First-principles data

formula, system, theory, remark, shortest bond from adsorbate Cl to surface Ga [Å], shortest bond from adsorbate Zr to surface O [Å], "closest H···Cl hydrogen-bonding contact, surface O-H as donor [Å]", maximum change in Zr–Cl bond length upon adsorption [Å]
"ZrCl4 on hydroxylated β-phase Ga2O3(010), 5.8 terminal and 5.8 bridging OH per nm²", "adsorbed without dissociation, 0.73/nm²", r2SCAN+rVV10, "partly dissociated, with a bond stretched by over 18%; at best metastable, as a reacted form is lower in r2SCAN+rVV10", 2.51, 2.12, 2.19, 0.474